aqueous equilibrium [La(H2O)9]³⁺ + C2H4O7P2⁴⁻ ⇌ [La(C2H4O7P2)(H2O)5]⁻ + 4 H2O, ligand, in any protonation state: 1-hydroxyethane-1,1-diphosphonate / ωB97M-V/SMD//B3LYP-D4 with 12 explicit outer waters (remark: this method missed its lab check; the method's mean absolute error on like measurements is 2.5 log units) / decadic logarithm of the complexation constant at 25 °C 15.3 / standard Gibbs free energy of reaction at 25 °C -87.2 kJ mol⁻¹
equilibrium between [V(H2O)6]³⁺ + C6H5O7³⁻ and [V(C6H5O7)(H2O)3] + 3 H2O in water, ligand, in any protonation state: citrate / PBE0-D3(BJ)/SMD//B3LYP-D4 with no outer waters (remark: the same calculation in ωB97M-V/SMD missed its lab check; the method's mean absolute error on like measurements is 10.0 log units) / decadic logarithm of the complexation constant at 25 °C 40.4
[Fe(H2O)6]²⁺(aq) + C10H12N2O8⁴⁻(aq) ⇌ [Fe(C10H12N2O8)]²⁻(aq) + 6 H2O, ligand, in any protonation state: ethylenediaminetetraacetate / ωB97M-V/SMD//B3LYP-D4 with 12 explicit outer waters (remark: this method missed its lab check; the method's mean absolute error on like measurements is 2.5 log units) / decadic logarithm of the complexation constant at 25 °C 29.5 / standard Gibbs free energy of reaction at 25 °C -168.1 kJ mol⁻¹
complex-formation equilibrium Co(C3H2O4)(H2O)4⁺ + C3H2O4²⁻ = Co(C3H2O4)2(H2O)2⁻ + 2 H2O in aqueous medium, ligand, in any protonation state: malonate / r2SCAN-D4/SMD//B3LYP-D4 with no outer waters (remark: the same calculation in ωB97M-V/SMD missed its lab check; the method's mean absolute error on like measurements is 10.1 log units) / decadic logarithm of the complexation constant at 25 °C 22.9
aqueous equilibrium [Ce(H2O)9]⁴⁺ + C2H6O7P2²⁻ ⇌ [Ce(C2H6O7P2)(H2O)7]²⁺ + 2 H2O, ligand, in any protonation state: 1-hydroxyethane-1,1-diphosphonate / r2SCAN-D4/SMD//B3LYP-D4 with 12 explicit outer waters (remark: the same calculation in ωB97M-V/SMD missed its lab check; the method's mean absolute error on like measurements is 2.9 log units) / decadic logarithm of the complexation constant at 25 °C 13.8
complexation equilibrium [Cr(H2PO4)(H2O)5]²⁺ + H2PO4⁻ ⇌ [Cr(H2PO4)2(H2O)4]⁺ + H2O in water, ligand, in any protonation state: phosphate / PBE0-D3(BJ)/SMD//B3LYP-D4 with no outer waters (remark: the same calculation in ωB97M-V/SMD missed its lab check; the method's mean absolute error on like measurements is 10.0 log units) / decadic logarithm of the complexation constant at 25 °C 11.7
aqueous complexation reaction [Rh(H2O)6]³⁺ + NO3⁻ = [Rh(NO3)(H2O)5]²⁺ + H2O, ligand, in any protonation state: nitrate / r2SCAN-D4/SMD//B3LYP-D4 with no outer waters (remark: the same calculation in ωB97M-V/SMD missed its lab check; the method's mean absolute error on like measurements is 10.1 log units) / decadic logarithm of the complexation constant at 25 °C 8.8
complexation equilibrium [Ge(H2O)4]²⁺ + H3SiO4⁻ ⇌ [Ge(H3SiO4)(H2O)3]⁺ + H2O in water, ligand, in any protonation state: silicate / r2SCAN-D4/SMD//B3LYP-D4 with no outer waters (remark: the same calculation in ωB97M-V/SMD missed its lab check; the method's mean absolute error on like measurements is 10.1 log units) / decadic logarithm of the complexation constant at 25 °C 24.3